## hexagonal Ca6FeN5 (P63/mcm), neutral iron on the calcium site (FeCa), 24-atom cell, μi = μi(pure element)
MS0 results
remark: doubtful: it includes the strain energy of another functional's geometry
ΔEf: 1.7 eV

## Mg2SSe (I-42d)
GAM results
mean atomic volume: 25 Å³/atom

## trigonal Nb2Mo2S7Se (P3m1)
LDA results
D(E) averaged from about 0.4 eV below to about 0.4 eV above EF: 0.373 states/eV per atom

## rhombohedral Ag4Au5Cu6 (R3)
PET-MAD-S 1.6 (machine-learned potential) results
E_form: 0.1 eV per atom

## InGeI3 (Cmcm)
PBEsol results
effective mass of electrons: 0.29 mₑ

## trigonal magnesium orthosilicate (Mg2SiO4) (P-3m1), silicon-site chromium (CrSi), 1/6 substitution
r2SCAN results
theoretical largest Eg near the Fermi energy: 2.037 eV
theoretical gap between the highest occupied and lowest unoccupied levels: 2.037 eV
observed: undoped Mg2SiO4 (forsterite, Pnma): band gap = 8.7 eV (300 K, normal-incidence specular reflectance)

## VP2O7 (P21)
r2SCAN+rVV10 results
largest local magnetic moment (spin contribution): 0.871 Bohr magnetons

## (010) monoclinic Ag2GeTe3 surface (Cc), film thickness 13.3 Å
HSEsol+SOC results
electron affinity χ: 4.5 eV